Calculated properties

Formula; Theory; Remark; Result
Ni₂B(101)/DyH₂(111) junction; r2SCAN+rVV10; -; "work of separation W_sep 3.20 J m-2; shortest film–substrate distance 1.60 Å; contact potential difference Φ(film) − Φ(substrate) 2.04 eV"
CaMg₂N₂(101̄1)/SrAgP(101̄2) junction; r2SCAN+rVV10; -; "work of separation W_sep 0.88 J m-2; shortest film–substrate distance 2.33 Å; interface dipole -0.71 eV"
InSe(0001) (P6₃/mmc)/Bi₂Te₃(0001) junction; r2SCAN+rVV10; -; "work of separation W_sep 0.22 J m-2; shortest film–substrate distance 3.56 Å; interface dipole 0.01 eV"
Rb₂Se(110)/AlInAs₂(112) [zincblende (110)] junction; r2SCAN+rVV10; -; "work of separation W_sep 0.71 J m-2; shortest film–substrate distance 2.40 Å; interface dipole -2.51 eV"
Zn₃Mo₂O₉(001)/K₂PtCl₄(100) junction; r2SCAN+rVV10; -; "work of separation W_sep 0.40 J m-2; shortest film–substrate distance 2.70 Å; interface dipole 1.55 eV"
NdSb(100)/Zn(0001) junction; r2SCAN+rVV10; -; "work of separation W_sep 0.95 J m-2; shortest film–substrate distance 2.68 Å; contact potential difference Φ(film) − Φ(substrate) -0.24 eV"
CuInTe₂(110)/AgI(110) junction; r2SCAN+rVV10; -; "ideal work of separation 0.58 J m-2; shortest cross-interface distance d_min 2.70 Å; interface dipole -0.31 eV"
Y₂SiO₅(001) with a TiAl(101) overlayer; r2SCAN+rVV10; this method failed its lab check; "work of separation W_sep 1.19 J m-2; work of adhesion (lesser of the work of separation and twice the metal surface energy) 1.19 J m-2; wetting angle 115 degrees"
BeO(0001)A/GdGaO₃(110) junction; r2SCAN+rVV10; -; "work of separation W_sep 2.10 J m-2; shortest film–substrate distance 1.63 Å; interface dipole 0.93 eV"
I-42m Cu2HgGeS4(110) on R-3m KErTe2(10-14); r2SCAN+rVV10; -; "work of separation W_sep 0.50 J m-2; shortest film–substrate distance 2.50 Å; interface dipole 1.06 eV"
Si₃Ge(112) [diamond structure (110)]/rhombohedral MoS₂(0001) junction; r2SCAN+rVV10; -; "work of separation W_sep 0.27 J m-2; shortest film–substrate distance 2.49 Å; interface dipole -0.23 eV"
Pnma Ir3Si4(100) on I4/mmm Pr2O2Te(101); r2SCAN+rVV10; this method failed a lab check: work of separation; work of separation W_sep 1.64 J m-2
NbTe₄(100)/monoclinic Ga₂O₃(100) junction; r2SCAN+rVV10; this method failed a lab check: work of separation; work of separation W_sep 0.34 J m-2
C2/m AlWO4(20-1) on Pnnm RuSb2(010); r2SCAN+rVV10; -; "work of separation W_sep 0.70 J m-2; shortest film–substrate distance 2.03 Å; interface dipole 0.46 eV"
ZrAl₃(101)/Y₂BiO₂(103) junction; r2SCAN+rVV10; -; "work of separation W_sep 2.03 J m-2; shortest film–substrate distance 1.89 Å; contact potential difference Φ(film) − Φ(substrate) 0.67 eV"
GaSb(110)/ZnSnSb₂(110) junction; r2SCAN+rVV10; -; "ideal work of separation 1.31 J m-2; shortest cross-interface distance d_min 2.62 Å; interface dipole -0.01 eV"
Nb₂O₅(100) with a Ni(111) overlayer; r2SCAN+rVV10; this method failed a lab check: a work of adhesion's change between two substrates; "work of separation W_sep 1.21 J m-2; work of adhesion (lesser of the work of separation and twice the metal surface energy) 1.21 J m-2; wetting angle 121 degrees"
YNi₂(100)/t-HfO₂(001) junction; r2SCAN+rVV10; this method failed a lab check: work of separation; work of separation W_sep 2.26 J m-2
Mo₃Si(110)/Zr(0001) junction; r2SCAN+rVV10; -; "work of separation W_sep 4.51 J m-2; shortest film–substrate distance 2.54 Å; contact potential difference Φ(film) − Φ(substrate) -0.32 eV"
YPO₄(110)/BaSe(100) junction; r2SCAN+rVV10; -; "work of separation W_sep 0.56 J m-2; shortest film–substrate distance 2.72 Å; interface dipole 0.85 eV"
cubic TaN(100)/Cu₂CdSiTe₄(001) junction; r2SCAN+rVV10; this method failed a lab check: work of separation; work of separation W_sep 0.93 J m-2
GaP(100)/Ag₂ZnSnS₄(001) junction; r2SCAN+rVV10; -; "work of separation W_sep 1.39 J m-2; shortest film–substrate distance 2.39 Å; interface dipole 0.84 eV"
AlGaN₂(100) [wurtzite (11-20)]/Bi₂Te₃(0001) junction; r2SCAN+rVV10; -; "work of separation W_sep 0.45 J m-2; shortest film–substrate distance 2.87 Å; interface dipole 0.51 eV"
Pmc21 AlGaN2(100) [wurtzite (11-20)] on F-43m ZnS(110); r2SCAN+rVV10; -; "work of separation W_sep 0.90 J m-2; shortest film–substrate distance 2.00 Å; interface dipole -0.17 eV"
R-3m Sb2Te2Se(0001) on Ia-3 Gd2O3(110); r2SCAN+rVV10; -; "work of separation W_sep 0.44 J m-2; shortest film–substrate distance 3.08 Å; interface dipole 0.47 eV"
CdSnAs₂(100)/CuInTe₂(001) junction, coincidence cell 2; r2SCAN+rVV10; -; "ideal work of separation 1.36 J m-2; shortest cross-interface distance d_min 2.36 Å; interface dipole 0.10 eV"
ferroelectric orthorhombic HfO₂(100)/Sr₄As₂O(001) junction; r2SCAN+rVV10; -; "work of separation W_sep 1.27 J m-2; shortest film–substrate distance 2.50 Å; interface dipole 1.49 eV"
Ge(110)/Bi₂Al₄O₉(100) junction; r2SCAN+rVV10; -; "work of separation W_sep 1.13 J m-2; shortest film–substrate distance 1.84 Å; interface dipole 1.76 eV"
MoSi₂(101) with a Nb(110) overlayer; r2SCAN+rVV10; this method failed its lab check; "work of separation W_sep 4.14 J m-2; work of adhesion (lesser of the work of separation and twice the metal surface energy) 4.14 J m-2; wetting angle 48 degrees"
CeO₂(111)/Ge₂Sb₂Te₅(0001) junction; r2SCAN+rVV10; -; "work of separation W_sep 0.31 J m-2; shortest film–substrate distance 3.20 Å; interface dipole 0.06 eV"
CaF₂(110)/KAuO₂(011) junction; r2SCAN+rVV10; -; "work of separation W_sep 0.54 J m-2; shortest film–substrate distance 2.40 Å; interface dipole -0.89 eV"
ScSe(100)/NdScO₃(001) junction; r2SCAN+rVV10; this method failed a lab check: work of separation; work of separation W_sep 1.33 J m-2